We ran r²SCANh on InNbO<sub>3</sub> (space group R-3, #148) and found that its net magnetization is 0.00 μB per atom.
We ran r²SCAN+rVV10 on TiNb<sub>5</sub>SnTe (space group Pmm2, #25) and found that its net magnetization is 0.00 μB per atom.
We ran r2SCAN on La<sub>15</sub>Al<sub>15</sub>HfSnO<sub>48</sub> (space group R3, #146) and found that its net magnetization is 0.00 μB per atom.
We ran r2SCAN on UB2 (space group P6/mmm) (remark: the magnetic order is undecided) and found that its net magnetization is 0.40 μB per atom.
When SrMg<sub>3</sub>GeN<sub>4</sub> (space group P4<sub>2</sub>/m, #84) is calculated with r2SCAN, the net magnetization is 0.00 μB per atom.
We ran HSE06 on anatase-type SnO2 (space group I41/amd) and found that its net magnetization is 0.00 μB per atom.
We ran r2SCAN on Re<sub>2</sub>IrGaGe<sub>4</sub> (space group P-4n2, #118) and found that its net magnetization is 0.00 μB per atom.
We ran r2SCAN on ordered Sr<sub>0.5</sub>Ca<sub>0.5</sub>TiPd<sub>2</sub>Sb<sub>2</sub> (space group I-4, #82) and found that its net magnetization is 0.00 μB per atom.
We ran r²SCAN+rVV10 on Cs<sub>2</sub>Cd<sub>5</sub>SnSe<sub>8</sub> (space group P-42m, #111) and found that its net magnetization is 0.00 μB per atom.
We ran vdW-DF3-opt2 on CsMgInS3 (space group Cmcm) and found that its net magnetization is 0.00 μB per atom.
When Mg<sub>3</sub>TiVN<sub>5</sub> (space group P2<sub>1</sub>, #4) is calculated with r2SCAN, the net magnetization is 0.00 μB per atom.
When FeV<sub>2</sub>O<sub>6</sub> (space group C2/c, #15) is calculated with r²SCANh, the net magnetization is 0.00 μB per atom.
When Ta<sub>4</sub>MoSe<sub>10</sub> (space group P-3m1, #164) is calculated with rev-vdW-DF2, the net magnetization is 0.00 μB per atom.
When Ta<sub>2</sub>Nb<sub>2</sub>In (space group I4/mmm, #139) is calculated with r2SCAN, the net magnetization is 0.00 μB per atom.
When CaNiCuP<sub>2</sub> (space group I-4m2, #119) is calculated with r2SCAN, the net magnetization is 0.00 μB per atom.
When CsAu<sub>2</sub>Zn (space group R-3m, #166) is calculated with r2SCAN, the net magnetization is 0.00 μB per atom.